Calculated properties

A freestanding sheet of Tl2ReBr6 [C2/m, No. 12] (1L) was studied in vdW-DF2 (remark: not the ground state), where its valence band maximum below the vacuum level equals 5.96 eV.

Within GGA-PBEsol, the (11-20) surface of Sr2FeAuO6 [R-3] (5.6 Å film) (remark: not the ground state) is found to have a valence band maximum below the vacuum level of 5.04 eV.

the Fr4TlBr5 (110) surface [I4, No. 79] (16.0 Å thick film) was studied in HSE, where its valence band maximum below the vacuum level equals 5.44 eV.

the Mg2CuInS4 (100) surface [I-42m, No. 121] (14.0 Å thick film) was studied in GGA-PBEsol, where its valence band maximum below the vacuum level equals 5.01 eV.

the PtNi2Ag3O6 (010) surface [C2/m, No. 12] (4.5 Å thick film) was studied in HSE, where its valence band maximum below the vacuum level equals 5.66 eV.

A slab model of the (010) surface of ordered Mg0.2Cd0.8Se (t_film ≈ 9 Å, surface ∥ parent {110}_cubic, outermost Se → S) was studied in HISS, where its valence band maximum below the vacuum level equals 6.85 eV.

A slab model of the (110) surface of K2CuO2 (thickness t ≈ 11 Å (ordered-cell indices), Hg substitution at the outermost Cu sites) was studied in HSE, where its valence band maximum below the vacuum level equals 4.92 eV.

the Bi2InS4I (010) surface [C2/m, No. 12] (5.9 Å thick film) was studied in DFT-LDA, where its valence band maximum below the vacuum level equals 5.48 eV.

Within DFT-LDA, the (100) surface of CsHO [Pnma] (11.0 Å film) is found to have a valence band maximum below the vacuum level of 3.84 eV.

Within PBEsol+D3, a sheet of AsSe2 [C2/m] (2 layers) is found to have a valence band maximum below the vacuum level of 4.98 eV.

the cesium calcium bromide (110) surface [Cmcm, No. 63] (12.4 Å thick film) was studied in HISS, where its valence band maximum below the vacuum level equals 7.51 eV.

the ordered In0.75Ga0.25P0.75Sb0.25 (010) surface [Amm2, No. 38] (8.4 Å thick film) was studied in r²SCAN, where its valence band maximum below the vacuum level equals 4.72 eV.